Simulation summary

- oxygen vacancy near the Si<sub>4</sub>O<sub>5</sub>N<sub>2</sub>/Si(001) interface, 0.3 Å into the amorphous Si4O5N2 from interface 1, total charge 0, reaction: Si-Si + HCl → Si-Cl + H-Si: hybrid DFT (HSE06) (remark: one path at one site in one model; not checked against measurements) activation energy of the forward reaction 1.79 eV, backward barrier 1.73 eV, E<sub>FS</sub> − E<sub>IS</sub> 0.06 eV
- asymmetric 41.0° grain boundary (1 -11 7)/(3 -3 1) (Σ57) in CsCl-type NiAl: DFT-PBEsol (remark: not checked against measurements) grain boundary formation energy 1.32 J m-2
- gaseous IrCp(thf), name: (cyclopentadienyl)(tetrahydrofuran)iridium: binary-encounter-Bethe (BEB) theory on Hartree-Fock orbitals with an ωB97M-V threshold (remark: not checked against measurements; Hartree-Fock's electronic state may differ from DFT's; a ground state's spin is unsure) electron-impact ionization rate constant (Maxwellian EEDF, T<sub>e</sub> = 2 eV) 3.5e-15 m³/s, electron-impact ionization rate constant (Maxwellian EEDF, T<sub>e</sub> = 3 eV) 1.5e-14 m³/s, electron-impact ionization rate constant (Maxwellian EEDF, T<sub>e</sub> = 5 eV) 6.1e-14 m³/s, electron-impact ionization rate constant (Maxwellian EEDF, T<sub>e</sub> = 10 eV) 2.4e-13 m³/s
- SiH<sub>2</sub>I<sub>2</sub> adsorbed on the NiSi (010) facet terminated by nickel and silicon (b axis shortest, c axis longest): RPBE//rev-vdW-DF2 (remark: the same calculation in rev-vdW-DF2 missed its lab check; some starts fell apart, so it may be short-lived) adsorption energy E<sub>ads</sub> (negative = bound) -0.23 eV, formation energy w.r.t. HI(g) + SiH<sub>4</sub>(g) + H<sub>2</sub>(g) -1.45 eV
- amorphous Al<sub>2</sub>O<sub>3</sub> film surface with an areal OH density of 7.2/nm², reaction O-H* + MoOCl4 → O-MoOCl3* + HCl, surface cell area 1.11 nm²: HSE06-D3(BJ)//r²SCAN+rVV10 (remark: r2SCAN+rVV10 missed its lab check on barriers; includes a surface proton's move; one patch of a glass that a learned potential made; other bonds change too; the slab has a lower form) surface reaction barrier starting from the adsorbed state 0.36 eV
- EI fragmentation AlCl(NH<sub>3</sub>) + e⁻ → [NH<sub>3</sub>]⁺ + AlCl + 2e⁻ (gas phase): CCSD(T)//ωB97X-D3(BJ) (remark: not checked against measurements) thermochemical reaction threshold ΔE(0 K) 10.57 eV
- the aqueous cleavage of the Si-N bond of Si(NH2)2F-NHSiH3 (a cluster model of silicon nitride) by HF2⁻, 3 further explicit waters, etchant at 1 mol/L, associative path: ωB97M-V/C-PCM//B3LYP-D4 (remark: this method missed its lab check; probably overstates the barrier, as another protonated group would leave first; another path, with a much lower barrier, may be taken instead; ωB97M-V's Si-N barriers are far below those from measured etch rates) free energy of activation ΔG<sub>act</sub> (25 °C, max. rise from reactants or any prior minimum) 53.1 kJ mol⁻¹, log10 of the pseudo-first-order Eyring rate constant per bond in s⁻¹ at 25 °C and 1 mol/L etchant 3.5
- third transition state in the aqueous cleavage of the Ge-Ge bond of Ge(GeH3)F2-GeH3 (a cluster model of germanium) by HF2⁻, 3 further explicit waters, etchant at 1 mol/L, associative path; at this point: 2 H transfers: B3LYP-D4/C-PCM Ge–Ge_LG distance (LG: leaving group) 5.756 angstrom, imaginary frequency magnitude 128 cm⁻¹